Simulation summary

Crystal	Space group	Functional	Remark	Result	observed
LuMn3B2	P6/mmm	DFT-r2SCAN	-	maximum local moment m_max 2.29 μ_B; magnetic polarization J 1.08 T; abs(P(EF)) 37 %; energy of the lowest non-ferromagnetic order relative to the ferromagnetic state 47 meV per magnetic atom	-
Co3MnO4	Cmmm	r²SCAN+U	-	maximum local moment m_max 4.20 μ_B; magnetic polarization J 0.00 T; energy of the lowest non-ferromagnetic order relative to the ferromagnetic state -71 meV per magnetic atom	-
Ba3NSn	P63/mmc	r²SCAN+rVV10	-	maximum local moment m_max 0.38 μ_B; magnetic polarization J 0.06 T; abs(P(EF)) 48 %; energy of the lowest non-ferromagnetic order relative to the ferromagnetic state 7 meV per magnetic atom	-
Mn2CrO6	P-31m	DFT-r2SCAN	the magnetic order is undecided	maximum local moment m_max 2.34 μ_B; magnetic polarization J 0.00 T; abs(P(EF)) 0.0 %	-
V2B2C	R-3m	DFT-r2SCAN	-	maximum local moment m_max 0.39 μ_B; magnetic polarization J 0.00 T; abs(P(EF)) 0.0 %; energy of the lowest non-ferromagnetic order relative to the ferromagnetic state -6 meV per magnetic atom	-
HoVO3	Pnma	DFT-r2SCAN	4f moments left out	maximum local moment m_max 1.50 μ_B	ordered moment = 3 μB (distorted perovskite, for Ho, 4.2 K, neutron diffraction)
Mo3Sn2Ti3	R32	DFT-r2SCAN	-	maximum local moment m_max 0.29 μ_B; magnetic polarization J 0.09 T; abs(P(EF)) 10 %; energy of the lowest non-ferromagnetic order relative to the ferromagnetic state 8 meV per magnetic atom	-
CuTe2Zr	P3m1	DFT-r2SCAN	-	maximum local moment m_max 0.49 μ_B; magnetic polarization J 0.09 T; abs(P(EF)) 19 %; energy of the lowest non-ferromagnetic order relative to the ferromagnetic state 7.2 meV per magnetic atom	-